DFT results

GeSc2Te4 (space group R-3m), (0001) biaxial strain, ε = +1.5% by LDA => volume 28 Å³/atom
Al2ZnV (space group I-4m2) by PBEsol => density of states within about 0.2 eV of the Fermi level 0.559 states/eV per atom, mean Fermi velocity 3.299 10⁵ m/s, shear modulus (Hill average) 84.93 GPa, Young's modulus (Hill average) 208.2 GPa, elastic constant C11 197.0 GPa, elastic constant C12 125.2 GPa
Ti2AgCu (space group P4mm) by r2SCAN => lattice constant a 3.177 Å, lattice constant c 6.130 Å, density 7.169 g/cm³, mean distance to the nearest neighbour 2.680 Å
GeSi2 (space group P-3m1), under biaxial strain of +1% in the (0001) plane, other dimensions fixed by GW (G0W0@HSE06) => calculated smallest direct gap 1.943 eV
Sc2InN3 (space group Immm), +3% uniaxial strain along [100] by MS0 => volume 12 Å³/atom
CuZrTi4 (space group P4/mmm) by LDA => formation energy 0.0 eV/atom
Ga4In2PSb5 (space group P3m1) by r2SCAN => volume 29 Å³/atom
In3Al2PSb4 (space group R3m), +1% biaxial strain in the (0001) plane by GAM (remark: without LO-TO splitting) => highest zone-center phonon frequency 402 cm-1